| Crystal | Space group | System | Method | Remark | Result |
|---|---|---|---|---|---|
| CrMoCN (11-20) | P3m1 | 4.2-Å-thick slab | GGA-PBE | doubtful | mean nearest-neighbour distance 1.958 Å; film thickness t from the outermost nuclear positions 2.761 Å; minimum interatomic distance 1.877 Å |
| Li2LuIn (110) | Fm-3m | 4.8-Å-thick slab | GGA-PBE | - | mean nearest-neighbour distance 2.970 Å; film thickness t from the outermost nuclear positions 4.160 Å; minimum interatomic distance 2.961 Å |
| hexagonal NiSb (10-10) | - | 6.9-Å-thick slab | GGA-PBE | - | mean nearest-neighbour distance 2.540 Å; film thickness t from the outermost nuclear positions 5.537 Å; minimum interatomic distance 2.496 Å |
| MoTe2 | P21/m | sheet, 1 layer | PBE+D3(BJ) | - | mean nearest-neighbour distance 2.730 Å; thickness between the outermost atoms 4.139 Å; unit cell dimension a 3.374 Å; cell length b 6.352 Å |
| In6Se5S | Cm | sheet, 1 monolayer | r2SCAN+D3(BJ) | - | mean nearest-neighbour distance 2.614 Å; thickness between the outermost atoms 5.382 Å; unit cell dimension a 3.991 Å; cell length b 20.72 Å |
| W | Im-3m | (111) surface, 3.6 Å film | GGA-PBEsol | - | mean nearest-neighbour distance 2.487 Å; film thickness t from the outermost nuclear positions 2.320 Å; minimum interatomic distance 2.320 Å |
| InGaSe3 | R3m | sheet, 2 layers thick | PBE+D3(BJ) | - | mean nearest-neighbour distance 2.507 Å; thickness between the outermost atoms 16.06 Å; mean interlayer distance 9.549 Å |
| C49 HfSi2 | Cmcm | (001) surface, 7.3 Å film | GGA-PBEsol | - | mean nearest-neighbour distance 2.508 Å; film thickness t from the outermost nuclear positions 5.690 Å; minimum interatomic distance 2.384 Å |
| CrMoN2 (10-10) | P6_3/mmc | 7.2-Å-thick slab | GGA-PBE | doubtful | mean nearest-neighbour distance 2.027 Å; film thickness t from the outermost nuclear positions 6.233 Å; minimum interatomic distance 1.953 Å |
| Sc3In2N5 | Immm | (010) surface, 6.8 Å film | r2SCAN meta-GGA | - | mean nearest-neighbour distance 2.241 Å; film thickness t from the outermost nuclear positions 4.637 Å; minimum interatomic distance 2.195 Å |
| Ge5SSe2Te2 (010) | Cm | 4.0-Å-thick slab | GGA-PBEsol | - | mean nearest-neighbour distance 2.586 Å; film thickness t from the outermost nuclear positions 3.032 Å; minimum interatomic distance 2.419 Å |
| Ga2Al3As4Sb (11-20) | R3m | 4.1-Å-thick slab | GGA-PBEsol | - | mean nearest-neighbour distance 2.420 Å; film thickness t from the outermost nuclear positions 2.993 Å; minimum interatomic distance 2.389 Å |
| PtCu3 | Pm-3m | (111) surface, 6.5 Å film | GGA-PBE | - | mean nearest-neighbour distance 2.598 Å; film thickness t from the outermost nuclear positions 4.277 Å; minimum interatomic distance 2.589 Å |
| Li2AlGa2As (11-20) | P3m1 | 6.4-Å-thick slab | GGA-PBEsol | - | mean nearest-neighbour distance 2.644 Å; film thickness t from the outermost nuclear positions 4.972 Å; minimum interatomic distance 2.558 Å |
| Ni3Sn4 (001) | C2/m | 5.1-Å-thick slab | GGA-PBE | - | mean nearest-neighbour distance 2.559 Å; film thickness t from the outermost nuclear positions 3.023 Å; minimum interatomic distance 2.536 Å |
| PdNi3 | - | (110) film, about 8 Å thick ({111} on the underlying cubic axes), with Pt for the outermost Pd | GGA-PBEsol | - | mean nearest-neighbour distance 2.455 Å; thickness between the outermost atoms 6.314 Å; nearest-neighbor distance between a substituted site and the rest of the film 2.521 Å |